First-principles data

formula, case, functional, remark, mixing energy relative to isostructural PtSeTe and PtSTe sheets [meV/atom]
Pt4SeS3Te4, sheet, r²SCAN, doubtful: the cell and its end members may not have kept one structure, -1.633